DFT results

r2SCAN+rVV10 gives (dimethylamino)trimethylsilane adsorbed on dimerized Si(100)-(2×1) surface saturated with one Cl atom per dimer atom (cell footprint 1.18 nm²) a change in the surface-normal dipole moment per cell on adsorption, positive if its positive end is on the vacuum side of 0.12 e Å, a zero-point energy (ZPE) contribution to the adsorption energy of 0.02 eV and an entropy change on adsorption (harmonic approximation, 250 °C, 1 bar) of -168 J/(mol K).
ωB97M-V without VV10//ωB97X-D3(BJ) predicts that gaseous Si(nBu)F2 (name: butyldifluorosilicon) has a μ of 2.56 D.
rev-vdW-DF2 predicts that dissociation of adsorbed RuCl(CO)2 into Ru(CO)2* and Cl* on Al-terminated RuAl(100) has a Ru-Cl bond length in the transition state (breaking bond) of 3.25 Å, a ν_imag of the transition state (magnitude, slab frozen) of 74 cm-1, a net Bader charge of the adsorbate at the transition state of -2.53 e and a ΔZPE‡ (forward) of -0.01 eV.
r2SCAN+SOC + Boltzmann transport with a constant mean free path predicts that NiLuP [P6_3/mmc, #194] (after r2SCAN structural relaxation) (remark: the same calculation in r2SCAN missed its lab check) has an apparent carrier concentration from the magnitude of the mean Hall coefficient at 295 K of 4.67 ×10²² cm⁻³ and a Hall mobility μ_H at 295 K per nanometer of mean free path of 0.800 cm² V⁻¹ s⁻¹.
HSE06 ΔSCF on r2SCAN geometries gives Ga on Hf's site next to interstitial H in HfZrO4 [Pc] (polar orthorhombic phase, Hf and Zr in alternate (001) planes, charge -2, atom: Ga with 6 O at 1.97 to 2.29 Å, part of the defect) (remark: such values missed their lab check, which had only other elements) a Ga 2p BE shift referenced to the gallium-on-hafnium defect with charge -1 of -0.08 eV.
CCSD(T)//ωB97X-D3(BJ) predicts that the reaction P(OH)3(g) → P(OH)2(g) + OH(g) (remark: not checked against measurements) has a BDE(0 K) of 4.52 eV.
HSE06 ΔSCF on r2SCAN geometries predicts that Mo on W's site in 2H-WSe2 [P63/mmc] (2H polytype, at the measured lattice, charge 0, atom: W with 6 Se at 2.52 to 2.53 Å, 3.3 Å from the defect) (remark: such values missed their lab check, which had only other elements) has a ΔE_B(W 4f) relative to the perfect crystal of 0.01 eV.
r2SCAN with semicore states gives an In atom (bonded to 5 O at 2.08 to 2.24 Å) in a-InGaZnO (In:Ga:Zn = 4:1:1) (pristine, quenched model 1) (remark: such values missed their lab check, which had only other elements; a learned potential made the glass) a ¹¹⁵In NMR quadrupolar coupling parameter C_Q of 318 MHz.
HSE gives interstitial N in InGaZnO4 [P2/m] (with its cations ordered, in the lowest form on its migration path) (remark: a rival form or path lies close; not checked against measurements) an Ω_rel for q = +3 with E_F at the valence-band maximum of 26.1 Å^3 and a V_rel (q = +3, E_F = CBM) of 37.1 Å^3.
scalar-relativistic Hartree-Fock predicts that a single gas-phase pair of neutral Mo and Cs atoms (lowest potential curve found, separated-atom asymptote set to zero) (remark: not checked against measurements) has a two-body interaction energy at 2.4 Å separation of 2.986 eV, a two-body interaction energy at 2.6 Å separation of 1.887 eV, a two-body interaction energy at 2.8 Å separation of 1.210 eV and a two-body interaction energy at 3 Å separation of 0.766 eV.
HSE06 on r2SCAN geometries gives an O atom (neighbours Zn at 1.89 Å (which has 3 O), Zn at 2.01 Å (4 O), In at 2.11 Å (5 O), In at 2.27 Å (6 O); 2.7 Å from the defect) at an O vacancy (charge +1; the missing O was bonded to 2 In and 2 Zn; nearest metals Zn at 2.2 Å, In at 2.2 Å, In at 2.3 Å, Zn at 2.5 Å and Zn at 3.5 Å) in a-InGaZnO (In:Ga:Zn = 2:1:1) (remark: a learned potential made the glass; it may ionize in a larger cell; this form is never the stable one in HSE06) a s-channel spin population in the atom's projector augmented-wave sphere of 0.007 electrons and an α minus β p-electron population in the atom's PAW sphere of 0.031 electrons.
PBEsol + Landauer transport gives the Si-terminated fluorite NiSi2(111) / 8 Cl atoms per nm² / Si-terminated fluorite NiSi2(111) junction (listed from the bottom up, close-packed rows parallel, the two leads aligned) (remark: the same calculation in r2SCAN missed its lab check on sharp joins of pure metals; an idealized interface) a RA of 43.8 fΩ m², a mean electron reflectivity of 96.4 % and a G/A (Landauer) of 0.02201 ×10¹⁵ S/m².
rev-vdW-DF2 gives substitutional Zn at the Si site 0.4 Å below the Sc-terminated ScSi(010) surface (axes c < a < b) a height of Zn relative to the top atomic plane of the clean surface of -0.28 Å, an off-centre displacement of the zinc atom of 0.11 Å, a r(Zn–nearest Si) of 2.51 Å, a r(Zn–nearest Sc) of 2.74 Å, a QTAIM charge of Zn of -1.07 e and a maximum host-atom displacement Δr_max of 0.06 Å.
RPBE//rev-vdW-DF2 gives the loss of one H atom from adsorbed AlH2(CH2CHCH2) to the Al/Ni-terminated NiAl(110) surface, leaving AlH(CH2CHCH2)* and H* an E_TS − E_IS, with the adsorbed reactant as initial state of 0.03 eV and an apparent activation barrier, referenced to the gas-phase reactant of -1.27 eV.
PBEsol on HSE06 geometries predicts that substitutional phosphorus on the oxygen site in baddeleyite-type hafnium oxide (charge +2, spin 1/2, on the O site with 3 Hf at a mean 2.08 Å, about C1 symmetry, nucleus: O with 4 Hf at 2.04 to 2.27 Å, 2.55 Å from the atom with the most spin) (remark: this charge is never the stable one) has a ¹⁷O isotropic hyperfine coupling constant of -11.1 MHz, an anisotropic ¹⁷O hyperfine coupling constant b (A∥ = a + 2b) of -3.76 MHz, a ¹⁷O NQCC of -1.28 MHz and a spin-up minus spin-down electron count in the atom's Voronoi cell of 0.027 electrons.
r2SCAN on r2SCAN+rVV10 geometries gives a (10-10)-cut slab of B4 (wurtzite, P63mc) ZnO with 6 cationic layers and vacuum on both sides (2×1 slab model with a 34 Å² cross section, 2 HF added to each of its two faces) (remark: not checked against measurements; sensitive to the arrangement of H) an absolute difference in E_vac between the top and bottom surfaces of 0.01 eV.